Computed values

[r2SCAN] Sc2Ni2Al (C2/c): shortest Ni–Ni bond length = 2.34 angstrom, minimum Ni–Al interatomic distance = 2.44 angstrom, minimum Sc–Ni interatomic distance = 2.64 angstrom
[r²SCAN+rVV10] Ba2AlGeP (P21/m): minimum Al–P interatomic distance = 2.29 angstrom, minimum Al–Ge interatomic distance = 2.55 angstrom, minimum Ba–P interatomic distance = 3.09 angstrom